Computed values

Within DFT (r2SCAN), the O_i defect in cubic Pt (Fm-3m) (most stable site, O next to 4 Pt, O taken from O2 gas) (remark: this method missed its lab check on heats of solution; run without spin, though r2SCAN would give the crystal moments) is found to have a solution energy without ZPE correction of 1.46 eV and a ZPE-corrected solution energy of 1.50 eV. Within PBEsol on r²SCAN geometries, gold on the nitrogen site in cubic HfN (hafnium nitride) (Fm-3m, #225) (element-rich limits at μ<sub>i</sub> = μ<sub>i</sub>(pure element) or where a vacancy formation energy reaches zero, other compounds neglected) (remark: not checked against measurements) is found to have a dissolution energy of Au from bulk Au (Hf-rich) of 4.54 eV and a dissolution energy of Au from bulk Au (N-rich) of 6.43 eV.